CH3CH2CH2–ScSi(010) adsorption system (scandium/silicon surface termination, Miller indices in the c < a < b setting)
functional: rev-vdW-DF2
remark: this method missed its lab check; the program warned about an electronic state
ΔE_form (ref. CH4(g) and H2(g)): 1.19 eV

cyclo[C(CH2CH3)CH2CH2CH2CH2] adsorbed on Si-terminated CoSi2(111)
functional: r2SCAN+rVV10//rev-vdW-DF2
remark: the same calculation in rev-vdW-DF2 missed its lab check
ΔE_form (ref. CH4(g) and H2(g)): 5.07 eV